Simulation summary

PbCd7Cl12F6 in P312; r2SCAN meta-GGA; electronic permittivity by r2SCAN 3.23
Ba5Hg3O in I4/mcm, (100) face; RPBE (remark: relaxed again to an a axis 8% longer than its try's); adsorption energy of N by RPBE -0.20 eV